Simulation summary

| Formula | Space group | System | Theory | Remark | Result |
|---|---|---|---|---|---|
| MoVS3Se | P3m1 | - | rVV10 | - | electronic density of states near the Fermi level (within about 0.2 eV) 0.323 states/eV per atom; spin polarization near the Fermi level -63.36 %; VRH shear modulus G 29.99 GPa; polycrystalline Young's modulus (Hill) 75.64 GPa; stiffness matrix element C11 176.8 GPa; stiffness matrix element C12 49.24 GPa |
| Mo2NbSi2 | P4/mbm | - | DFT (PBEsol) | - | electronic density of states near the Fermi level (within about 0.2 eV) 0.710 states/eV per atom; VRH shear modulus G 92.90 GPa; polycrystalline Young's modulus (Hill) 245.1 GPa; stiffness matrix element C11 318.8 GPa; stiffness matrix element C12 196.1 GPa; stiffness matrix element C13 163.8 GPa |
| GaTi₄GeN₂ | P6̄m2, No. 187 | - | SOGGA11 | - | electronic density of states near the Fermi level (within about 0.2 eV) 0.546 states/eV per atom |
| Al4NAs3 | Amm2 | +1.5% biaxial strain in the (001) plane | DFT (PBEsol) | doubtful: the average over energy may be far from the value at the Fermi level itself, and can even change the other way | electronic density of states near the Fermi level (within about 0.2 eV) 0.131 states/eV per atom |
| MgNi₂IrB | P4/mmm, No. 123 | same cell size and shape as IrNi₂InB | DFT (PBEsol) | - | electronic density of states near the Fermi level (within about 0.2 eV) 0.241 states/eV per atom; largest single-site spin moment (m_max) 0.000 Bohr magnetons |
| Ga₃ZnLu | I4mm, No. 107 | - | r2SCAN meta-GGA | - | electronic density of states near the Fermi level (within about 0.2 eV) 0.206 states/eV per atom; free-carrier plasma energy averaged over all directions 4.711 eV; unscreened plasma energy in the basal plane 5.289 eV; direction-averaged resistivity scaling figure of merit (ρ0λ) 20.23 10⁻¹⁶ Ω m²; bulk resistivity × MFP, basal plane 16.87 10⁻¹⁶ Ω m²; out-of-plane (c-axis) ρλ product 33.66 10⁻¹⁶ Ω m² |
| IrTi₂Si₂ | Immm, No. 71 | - | DFT (PBEsol) | - | electronic density of states near the Fermi level (within about 0.2 eV) 0.790 states/eV per atom; VRH shear modulus G 98.49 GPa; polycrystalline Young's modulus (Hill) 252.1 GPa; free-carrier plasma energy averaged over all directions 3.762 eV; direction-averaged resistivity scaling figure of merit (ρ0λ) 11.06 10⁻¹⁶ Ω m²; Poisson's ratio from the Hill-averaged bulk and shear moduli 0.280 |
| MgP₃ | R3̄m, No. 166 | same cell size and shape as AlP₃ | DFT (PBEsol) | - | electronic density of states near the Fermi level (within about 0.2 eV) 0.481 states/eV per atom |
| IrPtNi2Ge2 | P4mm | - | MS-B86bl | - | electronic density of states near the Fermi level (within about 0.2 eV) 0.485 states/eV per atom |
| WZr3Si3Ge | Pm | on the lattice of WTi3Si3Ge | DFT (PBEsol) | - | electronic density of states near the Fermi level (within about 0.2 eV) 0.543 states/eV per atom |
| NbSe₄ | P4/mcc, No. 124 | - | DFT-LDA | - | electronic density of states near the Fermi level (within about 0.2 eV) 0.273 states/eV per atom |
| Ti5TaSb2 | P-4m2 | - | DFT-LDA | - | electronic density of states near the Fermi level (within about 0.2 eV) 1.542 states/eV per atom |
| VW2CN2 | C2 | at 15 GPa | DFT-LDA | - | electronic density of states near the Fermi level (within about 0.2 eV) 0.333 states/eV per atom |
| Zn₃InAu₂ | P4̄m2, No. 115 | same cell size and shape as Au₂InAl₃ | DFT-LDA | - | electronic density of states near the Fermi level (within about 0.2 eV) 0.327 states/eV per atom |
| Ge₂STe₃ | Cm, No. 8 | - | rVV10 | - | electronic density of states near the Fermi level (within about 0.2 eV) 0.422 states/eV per atom |
| InPt₂Zn | Pmm2, No. 25 | biaxially strained by +1% in the (010) plane, cell otherwise fixed | HSE06 hybrid DFT | - | electronic density of states near the Fermi level (within about 0.2 eV) 0.228 states/eV per atom; ⟨vF⟩ 12.58 10⁵ m/s; strain energy 3.692 meV per atom; average in-plane stress (tensile positive) 3.611 GPa |
| AlNi₇ | I4/mmm, No. 139 | (100) biaxial strain, ε = -0.75% | MS-B86bl | - | electronic density of states near the Fermi level (within about 0.2 eV) 0.955 states/eV per atom; spin polarization near the Fermi level -56.50 %; largest single-site spin moment (m_max) 0.665 Bohr magnetons |
| GaNbTiC | P3̄m1, No. 164 | - | SCAN+rVV10 | - | electronic density of states near the Fermi level (within about 0.2 eV) 0.318 states/eV per atom |
| Au₂Br₃Cl | Pm, No. 6 | - | r2SCAN+rVV10 | - | electronic density of states near the Fermi level (within about 0.2 eV) 0.738 states/eV per atom |
| CrHf₅ | Cmmm, No. 65 | same cell size and shape as Ti₅Cr | AM05 | - | electronic density of states near the Fermi level (within about 0.2 eV) 1.050 states/eV per atom |
| Cd₅La | P6/mmm, No. 191 | - | HSE06 hybrid DFT | - | electronic density of states near the Fermi level (within about 0.2 eV) 0.376 states/eV per atom |
| Ga₄PSb₃ | Cm, No. 8 | (001) biaxial strain, ε = -1.6% | r2SCAN meta-GGA | - | electronic density of states near the Fermi level (within about 0.2 eV) 0.015 states/eV per atom; strain energy 5.051 meV per atom; average in-plane stress (tensile positive) -1.958 GPa |
| HfMoNb2Ge2 | I4mm | - | r2SCAN+SOC | - | electronic density of states near the Fermi level (within about 0.2 eV) 0.592 states/eV per atom |
| Y5SbP4 | Immm | - | rev-vdW-DF2 | - | electronic density of states near the Fermi level (within about 0.2 eV) 0.130 states/eV per atom |
| NiMn₂CoFe₂ | P4mm, No. 99 | same cell size and shape as Fe₂CoPt₂Ni | DFT-LDA | - | electronic density of states near the Fermi level (within about 0.2 eV) 1.846 states/eV per atom; spin polarization near the Fermi level -36.02 %; largest single-site spin moment (m_max) 3.074 Bohr magnetons |
| LaRu2Ge2 | I4/mmm | - | r2SCAN meta-GGA | - | electronic density of states near the Fermi level (within about 0.2 eV) 0.405 states/eV per atom |
| Pd₅Ge | R32, No. 155 | - | HSE06 hybrid DFT | - | electronic density of states near the Fermi level (within about 0.2 eV) 0.481 states/eV per atom |
| ZnAg₂Au | P4/mmm, No. 123 | same cell size and shape as AuCu₂Zn | DFT-LDA | - | electronic density of states near the Fermi level (within about 0.2 eV) 0.272 states/eV per atom; ⟨vF⟩ 10.85 10⁵ m/s |
| Ga3B2P3Sb2 | R3m | - | optB86b-vdW | - | electronic density of states near the Fermi level (within about 0.2 eV) 0.116 states/eV per atom |
| AuPt₅ | P4/mmm, No. 123 | (001) biaxial strain, ε = -1.2% | r2SCAN meta-GGA | - | electronic density of states near the Fermi level (within about 0.2 eV) 1.356 states/eV per atom; average in-plane stress (tensile positive) -2.534 GPa |
| RhTi₃ | Pm3̄n, No. 223 | - | DFT-LDA | - | electronic density of states near the Fermi level (within about 0.2 eV) 1.444 states/eV per atom |
| PdTi₂ScN | I4/mcm, No. 140 | - | rSCAN | - | electronic density of states near the Fermi level (within about 0.2 eV) 0.474 states/eV per atom |